PtTi5O12 (Pnc2) by r2SCAN+U => D_calc 5.58 g/cm^3, energy relative to the most stable decomposition products 12 meV/atom
MgTiON (P4/nmm), (001) surface, slab: large by learned potential, on a structure that it relaxed and DFT didn't => CO adsorption energy from a machine learning potential (structure relaxed with that potential, not DFT) -0.58 eV
Ca2GaAl3O8 (#6) by r2SCAN meta-GGA => atomic volume 11 A^3/atom
ZnTi3N4 (#160), point defect V_{Zn}×, in the zinc-rich limit by r2SCAN meta-GGA => formation enthalpy 0.4 eV
β-tellurium trioxide by HSE06 hybrid DFT (remark: or more) => smallest HSE06 direct gap between the first and second conduction bands near the band edge 3 eV
Co4Sc3Cr2V3O16 (P21) by r2SCAN meta-GGA => G-modulus 68 GPa, E-modulus 182 GPa
Sc2Fe3Al (#166) by r2SCAN meta-GGA => largest atomic magnetic moment 2.43 μB, saturation magnetization 0.00 T, absolute DOS spin polarization at E_F 0.00 %, energy gain of the FM state over the most stable alternative spin configuration -26 meV per magnetic atom
27H-silicon carbide by HSE06 hybrid DFT => calculated E_gap 2.0 eV [expt.: SiC (phase not stated): band gap 3.3 eV]
Ta8W7Au6 (#139) by r2SCAN meta-GGA => net spin moment 0.0 μB/atom
Na2SrAl2SiO4(PO4)2 (I41/acd) by r2SCAN meta-GGA => bulk modulus B 144 GPa
ZnIn2GeN4 (#33) by r2SCAN meta-GGA => atomic volume 13 A^3/atom
Li2PdAu (#225) by r2SCAN meta-GGA => net spin moment 0.0 μB/atom